Computed values

- ordered MnSi$_{0.5}$Ge$_{0.5}$ in P2$_1$, +0.8% biaxial strain in the (001) plane: r²SCAN density of states within about 0.2 eV of the Fermi level 0.384 states/eV per atom, spin polarisation near the Fermi level -22.79 %, largest spin moment on one atom 2.487 μB